ωB97X-D3(BJ) gives the gas-phase conversion of Ta(OH)2I3 to Ta(OH)3I2 via protonolysis by H2O with release of HI a TS entropy at 298 K and 1 bar relative to separated reactants (singlet pathway, step 2 of 2) of -144.3 J/(mol K) and a vibrational zero-point term in H(TS) − H(separated reactants) for elementary step 2 of 2 along the singlet route of -8.8 kJ/mol. LAK on r2SCAN geometries predicts that the F-43m InSb host with tin incorporated at 3.12% of the indium lattice positions (4.5×10²⁰ cm⁻³) (neutral dopant repeated periodically, cell clamped at the dopant-free r2SCAN+rVV10 lattice, SO coupling ignored) (remark: not checked against measurements; the Fermi level is uncertain; the sampled k-points may miss some valleys) has an electron Fermi energy referenced to the conduction band edge of 0.896 eV. HSE06 on r2SCAN geometries predicts that a Ga atom (bonded to 5 O; 3.55 Å from the defect) at an O vacancy holding one H (charge +1; as H on metal; the missing O was bonded to 2 Ga and 2 Zn; nearest metals Zn at 1.9 Å, Ga at 1.9 Å, Zn at 2.4 Å, Ga at 2.4 Å and Zn at 3.4 Å) in a-GaZnO (Ga:Zn = 2:1) (remark: such values missed their lab check; a learned potential made the glass; the sign means little, as η is near 1) has a ⁷¹Ga quadrupolar coupling constant C_Q of -9.8 MHz. HSE06 ΔSCF on r2SCAN geometries gives an O atom (of a hydroxyl; neighbours Ga at 1.95 Å (which has 6 O), In at 2.18 Å (6 O); H at 0.984 Å; 0.98 Å from the defect) at two interstitial H from a split H2 (charge 0; as one H on metal and a hydroxyl; the metals nearest to either H are In at 1.9 Å, In at 2.4 Å, Ga at 2.4 Å, In at 2.5 Å and In at 2.9 Å) in a-InGaO (In:Ga = 3:1) (remark: a learned potential made the glass) an O 1s binding energy relative to the average for oxygen in the defect-free film of 1.14 eV. DD-PBE0 on HSE06 geometries gives the (Sr_Hf + La_Zr) complex in HfZrO4 in #7 (polar orthorhombic phase, Hf and Zr in alternate (001) planes, charge 0, spin 1/2, about C1 symmetry, nucleus: O with 2 Zr at 2.14 to 2.20 Å, 1 Hf at 2.23 Å and 1 O at 2.26 Å, with the most spin) (remark: the defect's images may have set the spin's place) an isotropic hyperfine interaction with the oxygen-17 nucleus of -53.5 MHz, a ¹⁷O anisotropic HFCC A_aniso (A∥ = A_iso + 2A_aniso) of -82.5 MHz, a ¹⁷O CQ of -7.45 MHz and a Voronoi spin population of the atom of 0.516 electrons. r2SCAN+rVV10 gives the etch step (*O)3SiCl + HF(g) + HF(g) → (*O)2SiClF + *OH + HF(g) (HF breaking the Si-O back bond, with a second HF as the proton's relay) on α-cristobalite SiO2(101) with 4.9 Cl per nm² (1.63 nm² cell) a change in perpendicular dipole moment per cell from the starting surface to the end of the step (positive towards the vacuum, any evolved gas removed) of 0.06 e Å. rev-vdW-DF2 gives Ir(MeCp)(chd) adsorbed on Ir(211) precovered with 5.5 H per nm² (1.82 nm² cell, chd: 1,3-cyclohexadiene) (remark: an adsorbate's ring lies on the surface, and has nearly left its metal) a minimum Ir(ads)-Ir(surf) bond distance of 2.62 angstrom, a shortest C–Ir bond length between adsorbate and surface of 2.11 angstrom, a longest C–C bond in the adsorbed species of 1.53 angstrom and a largest Ir-C bond length inside the adsorbate of 2.35 angstrom. LAK on r2SCAN geometries gives tetragonal SnO2 (P42/mnm) with 3.12% of the O atoms replaced by I (1.7×10²¹ cm⁻³) (periodic array of neutral dopants, undoped r2SCAN lattice, site symmetry m, no SOC) (remark: not checked against measurements; the host is distorted throughout the cell; another form is close in energy, and other methods may prefer it) a band velocity at the Fermi surface normalized to the undoped band's (corrected for the dopant array's band folding) of 0.93, a retained spectral weight (unfolded band, Fermi surface) of 88 %, an I character of the band at the Fermi surface of 3.1 % and a site-projected band weight at the Fermi surface (replaced atom, before doping) of 1.4 %. r2SCAN+rVV10 predicts that free-standing TiO2 in the rutile structure (P42/mnm, (110) slab, thickness = 6 cation layers) (2×1 cell, bare, 1 Al on Ti sites and 1 F on O sites per 38 Å² cell, dopants in the second cation layer) (remark: not checked against measurements) has a mean effective coordination number (ECoN) of Al of 5.9, a mean Al–ligand bond length of 1.921 angstrom, an average Bader charge of Al of 2.53 e, an average number of cation neighbors of F of 3, a mean F–ligand bond length of 2.140 angstrom and an average Bader charge of F of -0.79 e. PW6B95-D3(BJ)//ωB97X-D3(BJ) predicts that ReCl5 + SiHCl3 → Re(SiCl3)Cl4 + HCl (silylation, gas phase) (remark: not checked against measurements; strong spin-orbit coupling is left out; an atom bridges the metal and another atom in the product) has a ΔH_rxn at 298 K of 40.5 kJ/mol. HSE gives the (In_Zn + Cu_Zn) complex in wurtzite ZnO in #186 (charge +1, spin 1/2, about C1 symmetry, nucleus: O with 1 Cu at 1.93 Å and 3 Zn at 1.98 to 1.99 Å, 1.93 Å from the atom with the most spin) a ¹⁷O principal hyperfine coupling constant (smallest in magnitude) of -22.7 MHz, a ¹⁷O principal hyperfine coupling constant (middle by magnitude) of -22.8 MHz, a principal component of A(¹⁷O) with the largest absolute value of -65.8 MHz and a core correction A1c to the ¹⁷O Fermi-contact hyperfine coupling of 11.2 MHz. G0W0@ωB97X-D3(BJ)//ωB97X-D3(BJ) predicts that gaseous NFBr2 (name: dibromofluoroamine) has a binding energy of the occupied level numbered 1 from the HOMO, degenerate sets counted once of 10.6 eV, a binding energy of the occupied level numbered 2 from the HOMO, degenerate sets counted once of 11.1 eV, a binding energy of the occupied level numbered 3 from the HOMO, degenerate sets counted once of 11.5 eV, a binding energy of the occupied level numbered 4 from the HOMO, degenerate sets counted once of 12.1 eV, a binding energy of the occupied level numbered 5 from the HOMO, degenerate sets counted once of 13.4 eV and a binding energy of the occupied level numbered 6 from the HOMO, degenerate sets counted once of 14.2 eV. harmonic transition-state theory on r2SCAN+rVV10//rev-vdW-DF2 predicts that the reaction N2H4* → NH2NH* + H* on Ru(10-15) precovered with 5.9 C2H5 per nm² (1.35 nm² cell) (remark: the same calculation in rev-vdW-DF2 missed its lab check on clean surfaces' barriers; the layer has a lower arrangement that the search missed; the barrier may be too high, as the path starts above the reactants' lowest state; the search may have missed a lower arrangement of the layer; any barrier to entering the layer is left out) has a log10 γ (reaction probability per gas-phase collision with the surface, no blocking by the layer, 300 °C) of -0.2. r²SCAN gives a normal As–As bond plus 2 extra F atoms near the interface of Al2O3 with As-terminated In0.5Ga0.5As(001) (1.2 Å from interface 2 on the In0.5Ga0.5As side, bottom As-terminated In0.5Ga0.5As(001) surface in contact with Al2O3) (remark: one site in one model; a lower state of another sort isn't counted; the passivant doesn't stay bonded at the defect; includes a wider rearrangement of the stack; not checked against measurements) a ΔE_rxn for passivation at EF = (EC + EV)/2 of In0.5Ga0.5As (molecular F2 reservoir, negative = exothermic) of -7.85 eV and a passivation reaction energy (negative if exothermic) from 2 HF, releasing H2 (Fermi level at mid-gap of In0.5Ga0.5As) of -2.22 eV. transition-state theory on ωB97M-V//r2SCAN+rVV10 predicts that the ligand transfer O* + Hacnac → O-H* + acnac* (acnac = 4-iminopent-2-en-2-olate), which hands acnac to a top Mg atom (originally bonded to 5 O) on unpassivated MgO(100) surface (A = 1.41 nm² per surface cell) (remark: not checked against measurements; the ligand ends on another atom) has a common logarithm of the elementary-step rate constant in s⁻¹ at 150 °C, referenced to the adsorbed state of 8.4, a common logarithm of the elementary-step rate constant in s⁻¹ at 250 °C, referenced to the adsorbed state of 9.2 and a common logarithm of the elementary-step rate constant in s⁻¹ at 350 °C, referenced to the adsorbed state of 9.8. DD-PBE0 on HSE06 geometries gives the (Si_Al + Hf_Al) complex in alpha-Al2O3 (charge +1, spin 1/2, about C3 symmetry, nucleus: Al with 6 O at 1.83 to 2.05 Å, 3.37 Å from the atom with the most spin, mean of 3 alike) (remark: this charge is never the stable one) a ²⁷Al nuclear quadrupole coupling constant (NQCC) of 3.92 MHz and a Voronoi spin population of the atom of 0.002 electrons. optB88-vdW//rev-vdW-DF2 gives the reaction Ni(EtCp)2* → Ni(EtCp)* + (EtCp)* on Ni/Si-terminated NiSi(010) (axes b < a < c) (remark: the same calculation in rev-vdW-DF2 missed its lab check; DFT didn't follow the whole path) an ETS − EIS, with the adsorbed reactant as initial state of 1.28 eV and a transition-state energy relative to the gas-phase reactant of -1.16 eV. r²SCAN gives a Zn atom (bonded to 4 O at 1.95 to 2.03 Å) in amorphous Ga-Zn oxide (Ga:Zn = 1:1) (defect-free, quenched sample 7) (remark: such values missed their lab check; a learned potential made the glass) a ⁶⁷Zn quadrupole coupling constant (C_Q) of 9.7 MHz and an electric field gradient asymmetry parameter of 0.60. r2SCAN on HSE06 geometries predicts that the (Ga_Sn + Al_Sn) complex in cassiterite (SnO2) (charge -1, spin 1/2, about Cs symmetry, nucleus: Sn with 6 O at 2.06 to 2.10 Å, 3.69 Å from the atom with the most spin) (remark: the isotropic part lacks core polarization) has a Fermi contact term of the ¹¹⁹Sn hyperfine interaction of 26.3 MHz and an anisotropic ¹¹⁹Sn hyperfine coupling constant b (A∥ = a + 2b) of -0.40 MHz. HSE06-D3(BJ)//r2SCAN+rVV10 gives the etch reaction 1/2 Ga2O3(s) + 3 HCl(g) + 2 PEt3(g) → GaCl3(PEt3)2(g) + 1.5 H2O(g) of solid Ga2O3 in C2/m (remark: only r2SCAN+rVV10 has a lab check's verdict) a ΔE_rxn per atom removed (overall reaction) of -2.58 eV. RPBE on r2SCAN geometries predicts that Sb on Ti's site in Ti in P63/mmc (remark: not checked against measurements) has an E_sol(Sb) vs. bulk Sb of -1.08 eV. r2SCAN with half a core hole predicts that an O atom (neighbours Ga at 1.86 Å (which has 4 O), Ga at 1.87 Å (5 O), Ga at 1.91 Å (4 O); 3.06 Å from the defect) at an O vacancy (charge +2; the missing O was bonded to 2 Ga; nearest metals Ga at 1.9 Å, Ga at 2.7 Å, Ga at 2.8 Å, In at 2.8 Å and Ga at 3.1 Å) in a-InGaO (In:Ga = 1:2) (remark: such values missed their lab check; a learned potential made the glass) has an O K-edge absorption onset shift relative to the same atom without the defect of 0.10 eV and a defect-induced shift of the same atom's O K-edge absorption centroid of 0.39 eV. r²SCAN predicts that the (N_O + Ga_In) complex in bixbyite In2O3 (charge state +1, at the In site coordinated by 6 O at 2.13–2.23 Å) (remark: such values missed their lab check) has an initial-state O 1s core-level binding energy shift relative to the pristine crystal for an atom 3.9 Å from the defect center of 0.26 eV, an initial-state O 1s core-level binding energy shift relative to the pristine crystal for an atom 4.3 Å from the defect center of 0.59 eV and an initial-state O 1s core-level binding energy shift relative to the pristine crystal for an atom 4.5 Å from the defect center of 0.53 eV. RPBE on r2SCAN geometries gives amorphous Ru50Ti50 with one Ti atom replaced by Zn (averaged over sites) (remark: not checked against measurements; a learned potential made the glass; only 1 site gave a value) a substitution energy relative to bulk Zn and bulk Ti of 0.66 eV.